{"formula": "HgNiF6", "sg": "R-3", "case": "Cd-on-Hg substitution, 1 in every 4 substituted", "xc": "r2SCAN", "cell length a [Å]": 4.974, "unit-cell edge length c [Å]": 13.94, "mean distance between the dopant and its 6 nearest neighbours [Å]": 2.247, "relative change in volume per atom [%]": -0.679}
{"formula": "Co3Cu4", "sg": "R3m", "case": "Au substituting for Cu (site 3 of 4), 6.25% Au", "xc": "PBEsol", "cell length a [Å]": 2.495, "unit-cell edge length c [Å]": 43.48, "mean distance between the dopant and its 12 nearest neighbours [Å]": 2.558, "relative change in volume per atom [%]": 2.250}
{"formula": "GeSi5", "sg": "C2", "xc": "r2SCAN", "cell length a [Å]": 12.25, "length of lattice vector b [Å]": 5.476, "unit-cell edge length c [Å]": 7.747}
{"formula": "TaHf3Sc4N8", "sg": "R-3m", "xc": "r2SCAN", "cell length a [Å]": 6.336, "unit-cell edge length c [Å]": 15.59}
{"formula": "PtAgBi2", "sg": "P-3m1", "xc": "r2SCAN", "cell length a [Å]": 4.451, "unit-cell edge length c [Å]": 5.727}
{"formula": "AlZn8Mg3", "sg": "R3m", "case": "Ge-on-Al substitution, 1 in every 4 substituted", "xc": "r2SCAN", "cell length a [Å]": 5.129, "unit-cell edge length c [Å]": 25.16, "mean distance between the dopant and its 16 nearest neighbours [Å]": 3.054, "relative change in volume per atom [%]": 0.535}
{"formula": "Cu2HgSnS4", "sg": "I-42m", "case": "Al substituting for Sn, 1 in 4", "xc": "r2SCAN", "cell length a [Å]": 5.540, "unit-cell edge length c [Å]": 10.91, "mean distance between the dopant and its 4 nearest neighbours [Å]": 2.271, "relative change in volume per atom [%]": -1.931}
{"formula": "Al7P3As4", "sg": "Cm", "case": "Sb substituting for P (site 3 of 3), 11.1% Sb", "xc": "HSE06", "cell length a [Å]": 13.18, "length of lattice vector b [Å]": 3.973, "unit-cell edge length c [Å]": 11.92, "mean distance between the dopant and its 4 nearest neighbours [Å]": 2.599, "relative change in volume per atom [%]": 1.754}
{"formula": "NbCuO3", "sg": "P-1", "case": "Ag-on-Cu substitution, 1 in every 6 substituted", "xc": "r2SCAN", "cell length a [Å]": 5.215, "length of lattice vector b [Å]": 5.280, "unit-cell edge length c [Å]": 5.550, "relative change in volume per atom [%]": 4.392}
{"formula": "Pd3S8", "sg": "R-3", "case": "Se-on-S substitution (4-fold site), 1 in every 24 substituted", "xc": "r2SCAN", "cell length a [Å]": 8.428, "unit-cell edge length c [Å]": 9.921, "average distance from the impurity site to its closest neighbour [Å]": 2.167, "relative change in volume per atom [%]": 1.008}
{"formula": "WTa4", "case": "film with its surfaces parallel to the (100) planes, thickness ≈ 7 Å, indexed as {210} in the underlying cubic cell", "xc": "PBEsol", "cell length a [Å]": 3.233, "length of lattice vector b [Å]": 7.299, "avg. NN distance r_NN [Å]": 2.702, "thickness t measured between outermost atomic centres [Å]": 6.145}
{"formula": "AgNi8Y3", "sg": "R3m", "case": "Sr-on-Y substitution (next to 12 Ni and 4 Y), 1 in every 9 substituted", "xc": "r2SCAN", "cell length a [Å]": 4.968, "unit-cell edge length c [Å]": 24.53, "mean distance between the dopant and its 16 nearest neighbours [Å]": 3.021, "relative change in volume per atom [%]": 0.682}
{"formula": "Sn2BaO3", "sg": "Pca2_1", "xc": "r2SCAN", "cell length a [Å]": 9.653, "length of lattice vector b [Å]": 8.748, "unit-cell edge length c [Å]": 5.798}
{"formula": "4H-ZnS", "case": "Re-on-Zn substitution (site 2 of 2), 1 in every 16 substituted", "xc": "r2SCAN", "cell length a [Å]": 3.813, "unit-cell edge length c [Å]": 12.45, "mean distance between the dopant and its 4 nearest neighbours [Å]": 2.305, "relative change in volume per atom [%]": 0.104}
{"formula": "Tl3Ti5", "sg": "Cmmm", "xc": "PBEsol", "cell length a [Å]": 7.748, "length of lattice vector b [Å]": 8.872, "unit-cell edge length c [Å]": 4.293, "volumetric mass density [g/cm³]": 9.593, "avg. NN distance r_NN [Å]": 2.867, "Ti–neighbour distance averaged over the 12 closest atoms [Å]": 2.968}
{"formula": "NiPdCo2", "sg": "P-6m2", "xc": "PBEsol", "cell length a [Å]": 2.562, "unit-cell edge length c [Å]": 8.214, "volumetric mass density [g/cm³]": 10.07, "avg. NN distance r_NN [Å]": 2.468, "shortest interatomic contact [Å]": 2.436}
{"formula": "AlGa2", "sg": "P4/mmm", "xc": "r2SCAN", "cell length a [Å]": 2.981, "unit-cell edge length c [Å]": 6.049}
{"formula": "Sr2Ca6RhAg", "sg": "Fm-3m", "case": "La substituting for Sr, 1 in 8", "xc": "r2SCAN", "cell length a [Å]": 11.57, "mean distance between the dopant and its 12 nearest neighbours [Å]": 4.024, "relative change in volume per atom [%]": -0.855}
{"formula": "CuAu2Pd5", "sg": "I4/mmm", "xc": "r2SCAN", "cell length a [Å]": 5.515, "unit-cell edge length c [Å]": 7.989}
{"formula": "GaAl3N2As2", "sg": "Pm", "case": "Si substituting for Al (site 1 of 3), 1 in 12", "xc": "r2SCAN", "cell length a [Å]": 5.742, "length of lattice vector b [Å]": 3.593, "unit-cell edge length c [Å]": 6.131, "mean distance between the dopant and its 2 nearest neighbours [Å]": 1.854, "relative change in volume per atom [%]": 0.103}
{"formula": "Sn3Y9PTe5", "sg": "C2", "case": "distant dopant pair", "xc": "r2SCAN", "cell length a [Å]": 14.42, "length of lattice vector b [Å]": 13.03, "unit-cell edge length c [Å]": 12.32, "shortest P···P pair distance d_min [Å]": 7.523}
{"formula": "CoCsCl3", "sg": "P6_3/mmc", "case": "Cu-on-Co substitution, 16.7% Cu doping", "xc": "PBEsol", "cell length a [Å]": 7.130, "unit-cell edge length c [Å]": 5.791, "mean distance between the dopant and its 6 nearest neighbours [Å]": 2.431, "relative change in volume per atom [%]": 0.223}
{"formula": "RuK2F2Cl4", "sg": "C2/m", "xc": "r2SCAN", "cell length a [Å]": 11.10, "length of lattice vector b [Å]": 6.976, "unit-cell edge length c [Å]": 6.911}
{"formula": "BaSiGe", "sg": "P2/c", "xc": "r2SCAN", "cell length a [Å]": 5.382, "length of lattice vector b [Å]": 8.305, "unit-cell edge length c [Å]": 7.173, "volumetric mass density [g/cm³]": 4.931, "avg. NN distance r_NN [Å]": 2.755, "conventional unit-cell parameter β [deg]": 90.12}